r2SCAN+rVV10 gives a free-standing (100) film of 4 cation layers cut from body-centred tetragonal (P42/mnm) AlN (indexed with a = 5.3 Å, b = 5.3 Å, c = 3.1 Å, no adsorbates) (remark: not checked against measurements) a spacing between cation layers 1 and 2 (counted from the surface, mean of both faces) of 2.487 Å and a spacing between cation layers 2 and 3 (counted from the surface, mean of both faces) of 2.577 Å.

LAK on r2SCAN geometries gives a Ga atom (bonded to 4 O; 2.69 Å from the defect) at interstitial H (charge -1; as H on metal; nearest metals Zn at 1.6 Å, Ga at 1.8 Å, Ga at 2.7 Å, Ga at 3.4 Å and Ga at 3.4 Å) in amorphous indium gallium zinc oxide with an atomic ratio of In:Ga:Zn = 1:4:1 (remark: such values missed their lab check; a learned potential made the glass; usually not the lowest form at this charge; the sign means little, as η is near 1) a quadrupole coupling C_Q of ⁷¹Ga of 12.0 MHz.

PBE0-D3(BJ)//ωB97X-D3(BJ) gives dissociative electron attachment to gas-phase InH<sub>2</sub>(OH) yielding InH(OH)⁻ + H (remark: not checked against measurements) a thermochemical threshold energy at 0 K of 1.16 eV.

PBEsol ΔSCF on r2SCAN+rVV10 geometries gives a Fe atom (in C4FeO4; bonded to 4 C, and to 3 Cu of the surface) of reacted Fe(CO)5 (split into C4FeO4 (on Cu) and CO (on Cu)) on pristine copper (111) substrate (1.14 nm⁻² coverage) (remark: not checked against measurements; other products may be lower; less sure for a transition metal in a compound) a core-level Fe 2p3/2 binding-energy shift (relative to Fe bonded to 5 C in gaseous Fe(CO)5, after adding the adsorbate-free surface's work function) of -3.27 eV.

r2SCAN+rVV10 predicts that a SrTiO<sub>3</sub>/LaAlO<sub>3</sub> superlattice (perovskite structure, (001) orientation) (2/2 cation-plane stacking, zero stress, P4bm symmetry) (remark: not checked against measurements) has a mean bond length of Al of 1.908 Å, a shortest bond of Al of 1.844 Å, an effective coordination number of Al of 6, a largest displacement of Al from its ideal site of 0.07 Å and a largest displacement of O from its ideal site of 0.37 Å.

ωB97X-D3(BJ) predicts that gaseous WOBr2⁺ (doublet, cation of: dibromooxotungsten) has a W-O distance of 1.652 Å, a W-Br distance (center to ligand) of 2.318 Å, a Br-W-Br angle of 123 degrees and a Br-W-O angle of 112 degrees.

HSE06 on r2SCAN geometries predicts that an O atom (bonded to 1 In and 2 Ga; 3.56 Å from the defect) at an O vacancy holding one H (charge -1; as H on metal; the missing O was bonded to 1 In and 2 Ga; nearest metals Ga at 2.0 Å, In at 2.1 Å, Ga at 2.2 Å, Ga at 2.6 Å and Ga at 3.4 Å) in amorphous indium gallium zinc oxide with an atomic ratio of In:Ga:Zn = 2:3:1 (remark: such values missed their lab check; a learned potential made the glass; it may ionize in a larger cell; metals trap two of the electrons, and in HSE06 such forms are almost never as stable as charge +1) has a quadrupole coupling C_Q of ¹⁷O of 3.48 MHz.

ωB97M-V/SMD//B3LYP-D4 gives the aqueous cleavage of the Si-O bond of Si(CH3)(OH)2-OSi(OH)3 (a cluster model of a low-k organosilicate) by H3PO4 (3 further explicit waters, etchant at 1 mol/L, associative path) (remark: this method missed its lab check; in ωB97M-V/SMD it lies below a neighboring minimum, so is no barrier from that side) a Gibbs energy of the first transition state relative to the separated reactants (Si-O forms, 25 °C) of 75.0 kJ/mol.

r2SCAN on HSE06 geometries gives hydrogen in an interstitial position adjacent to substitutional magnesium on the aluminum site in α-Al<sub>2</sub>O<sub>3</sub> (charge +2, spin 1, about C1 symmetry, nucleus: O with 4 Al at 1.88 to 2.03 Å, 4.47 Å from the atom with the most spin) a quadrupole coupling eQVzz/h of ¹⁷O of -1.30 MHz and a net spin on the atom (in its Voronoi cell) of 0.176 electrons.

r²SCAN gives Ge on Si's site next to a vacancy of N in β-Si3N4 in P63/m (charge -1, on the N site with 3 Si at 1.73 to 1.74 Å) (remark: the vacancy's electrons may be shared out unevenly) a Bader charge of N (one atom 3.8 Å from the defect's centre) of -2.35 e.

LAK on r2SCAN geometries gives an In atom (bonded to 5 O; 3.87 Å from the defect) at interstitial H (charge +1; as a hydroxyl; nearest metals Zn at 2.6 Å, In at 2.7 Å, Zn at 2.8 Å, In at 2.9 Å and In at 3.2 Å) in amorphous In-Zn oxide (In:Zn = 5:1) (remark: such values missed their lab check, which had only other elements; a learned potential made the glass) a quadrupole coupling C_Q of ¹¹⁵In of -142 MHz.

HSE06 on r2SCAN geometries predicts that a Zn atom (neighbours O at 1.94, 2.00 and 2.03 Å; nearest metal Zn at 2.84 Å; 1.81 Å from the defect) with the most spin in its sphere at an O vacancy (charge +1; the missing O was bonded to 4 Zn; nearest metals Zn at 1.8 Å, Zn at 2.1 Å, Zn at 2.7 Å, Zn at 2.8 Å and Ga at 3.5 Å) in amorphous In-Ga-Zn oxide (In:Ga:Zn = 1:3:6) (remark: a learned potential made the glass; this form is never the stable one in HSE06) has a net s spin on the atom (in its PAW sphere) of 0.085 electrons, a net p spin on the atom (in its PAW sphere) of 0.062 electrons and a net d spin on the atom (in its PAW sphere) of -0.002 electrons.

rev-vdW-DF2 gives CH<sub>3</sub>C(C)O on Ni(111) a shortest bond from adsorbate C to surface Ni of 1.84 Å, a shortest bond from adsorbate O to surface Ni of 2.00 Å, a longest C-C bond length within the adsorbate of 1.49 Å, a C-H bond length within the adsorbate of 1.10 Å and a C-O bond length within the adsorbate of 1.28 Å.

r2SCAN+rVV10 predicts that an isolated GeO<sub>2</sub>(001) slab of 2 cation planes built from the α-PbO<sub>2</sub>-like Pbcn phase (indexed with a = 4.3 Å, b = 5.3 Å, c = 4.8 Å, no adsorbates) (remark: not checked against measurements; the film left that phase as it relaxed, and what it became depends on the search; the k-mesh can miss a band edge) has an ionisation energy (mean of both faces) of 8.64 eV, an electron affinity (mean of both faces) of 4.55 eV and a computed band gap (counting any surface states) of 4.1 eV.

r2SCAN with semicore states gives an In atom (bonded to 6 O at 2.04 to 2.40 Å) in indium gallium oxide (amorphous, 1 In per 1 Ga) (sample 2, generated by quenching, no defect introduced) (remark: such values missed their lab check, which had only other elements; a learned potential made the glass) a quadrupole coupling C_Q of ¹¹⁵In of -373 MHz.

harmonic transition-state theory on rev-vdW-DF2 predicts that splitting of chemisorbed SiCl<sub>2</sub>OCH<sub>3</sub> into adsorbed SiClOCH<sub>3</sub> and a chlorine adatom on Si-terminated TaSi<sub>2</sub>(10-12) (remark: this method missed its lab check on barriers; the surface itself rearranges) has a log10 of the forward rate constant in s⁻¹ (200 °C) of 7.2, a log10 of the forward rate constant in s⁻¹ (300 °C) of 8.0, a log10 of the forward rate constant in s⁻¹ (400 °C) of 8.5 and a log10 of the backward rate constant in s⁻¹ (300 °C, per site at unit coverages) of 8.6.

ωB97M-V//ωB97X-D3(BJ) gives the gas-phase dissociative ionization e⁻ + Mo(NtBu)2(OH)2 → Mo(NtBu)(OH)2 + NtBu⁺ (rearranged) + 2 e⁻ (remark: not checked against measurements; a ground state's spin is unsure) a thermochemical threshold energy at 0 K of 10.37 eV.

scalar-relativistic LDA gives an isolated Pd⁰–Au⁰ atom pair (lowest state found, referenced to the free atoms) (remark: not checked against measurements) an interaction energy (0.4 Å apart) of 8088.2 eV, an interaction energy (0.45 Å apart) of 5619.2 eV, an interaction energy (0.5 Å apart) of 4018.3 eV, an interaction energy (0.6 Å apart) of 2205.5 eV, an interaction energy (0.7 Å apart) of 1266.2 eV and an interaction energy (0.8 Å apart) of 739.4 eV.

rev-vdW-DF2 predicts that the reaction CNC(CH3)NCHO* + O* → CNC(CH3)NCO* + OH* on Ir(111) has a C-H distance in the transition state (breaking bond) of 1.56 Å, a H-O distance in the transition state (forming bond) of 1.06 Å, a magnitude of the transition state's imaginary frequency (rigid slab) of 533 cm-1, a net Bader charge on the adsorbate in the transition state of -0.96 e and a zero-point correction to the forward barrier of -0.19 eV.

HSE06 on r2SCAN+rVV10 geometries gives an SnS-type monolayer of GeSe (at -2% strain along the armchair axis with the other axis held, relaxed from a polar start) (remark: not checked against measurements) an in-plane 2D polarization of 478 pC/m and an effective charge of a metal atom over its polar displacement of 4.8 e.

RPBE gives Pd on Co's site in B20 CoSi in P213 (remark: not checked against measurements) a relaxation volume of 6.4 Å³, a slope of the formation energy with tensile biaxial strain in the (001) plane of -100 meV/% and a slope of the formation energy with tensile strain under uniaxial stress along [100] of -36 meV/%.

r2SCAN+rVV10 predicts that the etch step (*O)Si(OH)3 + H2O(g) → *OH + Si(OH)4(g) (H2O breaking the last Si-O back bond; once the site has reacted with 2 H2O) on α-cristobalite SiO2(101) with 4.9 single silanols per nm² (1.63 nm² cell) has a highest occupied level of the slab (before the step, relative to vacuum) of -8.26 eV, a lowest unoccupied level of the slab (before the step, relative to vacuum) of -1.62 eV and a change in the cell's outward dipole (at the transition state, from the surface before the step) of 0.06 e Å.

LDA predicts that the SnS<sub>2</sub>-on-GaSe bilayer (parallel, AbbA BcA → AbbA CaB sliding) (stacking listed bottom to top, anions in uppercase, layers strained to a common in-plane lattice constant) (remark: not checked against measurements; the LDA lacks long-range dispersion) has an interlayer binding energy (in AbbA BcA stacking) of 10.26 meV/Å².

r2SCAN+rVV10 gives the etch step (*Si)2(*SiCl)Si• + CF3I(g) → (*Si)2(*SiCl)SiI + CF3(g) (the dangling bond taking I from CF3I) on silicon (100) surface in the 2×1 reconstruction with one chlorine atom at each end of every dimer (A<sub>cell</sub> = 1.18 nm²) (remark: this method missed its lab check on barriers; no saddle was found; semilocal DFT tends to lower or remove radicals' barriers) an activation barrier (from the start of the path) of 0.00 eV and an overall barrier (largest rise from any state to a later one, desorption included) of 0.16 eV.

PBEsol on r2SCAN+rVV10 geometries predicts that a free-standing (011) film of 12 cation layers cut from polar orthorhombic (Pca21) HfO2 (polar axis c, with 1 × (F⁻ added on the positive face and O replaced by F on the negative face) per 37 Å² cell) (remark: not checked against measurements) has a surface energy (mean of both faces, relative to the crystal and free HF and H2O at 0 K) of 1.0 J/m2, an energy relative to the bulk monoclinic (P21/c) phase and free HF and H2O at 0 K of 244.7 meV per cation, an energy of the crystal that it was cut from relative to the bulk monoclinic (P21/c) phase of 60.0 meV per cation, an energy change from the bare film (per pair of charges put on the faces, taking up HF and giving off H2O, negative if favorable) of -4.816 eV and a vacuum level at the polarization's positive face minus that at its negative face of 2.10 eV.

RPBE on rescaled r2SCAN geometries predicts that the defect pair of interstitial hydrogen and off-center fluorine substituting for aluminum in Al in Fm-3m, #225 (2.66 Å pair in a 108-site cell, first shells of 3 Al for F and 4 Al for H, 1 host atom common to both) (remark: not checked against measurements; takes r2SCAN's k-mesh correction, which is too large for this functional; may include binding to the vacancy beside F; the interaction reaches far, so further shells and periodic images may matter) has a binding energy (positive if they attract) of 0.021 eV.

r2SCAN on r2SCAN+rVV10 geometries gives a free-standing (110) film of 4 cation layers cut from monoclinic (P21/c) ZrO2 (bare) (remark: not checked against measurements) a surface energy (mean of both faces) of 1.4 J/m2, an energy relative to the bulk monoclinic (P21/c) phase of 856.0 meV per cation and a magnitude of the difference between its faces' vacuum levels of 0.00 eV.

ωB97M-V without VV10//ωB97X-D3(BJ) gives gaseous NiHBr (name: bromohydridonickel) (remark: not checked against measurements) a mean static electronic polarizability of 7.85 Å³.

PBE0-D3(BJ) on r2SCAN+rVV10 geometries predicts that the reaction Si-O + H2O → Si-OH + H-O of one molecule with one Si-O bond in a-Na<sub>2</sub>Si<sub>2</sub>O<sub>5</sub> (one site chosen for a low-lying TS, bond length 1.57 Å, attacked Si neighbors: 4 O, leaving O neighbors: 1 Si + 3 Na, angles to the bond: 119°, 119°, 120°) (remark: barely checked against measurements; a learned potential made the glass; other bonds change too; probably about 0.2 eV too low, to judge by coupled cluster on molecules; the search is unsure in glasses with a metal; includes the molecule's move from another atom, where it may react more easily; the attacked bond doesn't fully break) has an activation barrier (from the molecule's lowest state beside the bond) of 1.19 eV.

harmonic transition-state theory on RPBE//rev-vdW-DF2 predicts that metal–ligand bond scission in the adsorbed Mo(acac)3 precursor giving surface-bound Mo(acac)2 and acac species on Mo(110) (acac: acetylacetonate) (remark: the barrier may be too low, as DFT didn't follow the whole path; an earlier saddle may be higher) has a log10 of the forward rate constant in s⁻¹ (200 °C) of -3.8, a log10 of the forward rate constant in s⁻¹ (300 °C) of -0.8, a log10 of the forward rate constant in s⁻¹ (400 °C) of 1.3, a log10 of the backward rate constant in s⁻¹ (300 °C, per site at unit coverages) of -5.7 and a log10 of the reaction probability per collision from the gas (300 °C) of -6.2.

r2SCAN+rVV10 predicts that a shorted capacitor of tetragonal (P4mm) BaTiO3 (001) between RuO2-ended SrRuO3(001) electrodes (25 cation planes thick, ending in BaO, cubic perovskite SrRuO3 strained to fit the film, abrupt single-domain model, planes counted from the interface that the polarization points away from) (remark: not checked against measurements) has a mean cation Bader charge in cation plane 25 of 1.56 e.

r2SCAN+rVV10 predicts that a single adatom of Cu on Ta(110) with one quarter of its top-layer sites taken by Pd (remark: the added element's arrangement is assumed) has a distance to the nearest Pd atom (at its lowest site) of 2.52 Å, a height above the clean surface's outermost atom (at its lowest site) of 1.70 Å, a Bader charge (at its lowest site) of -0.35 e and a magnitude of its Hirshfeld spin moment (at its lowest site) of 0.00 μB.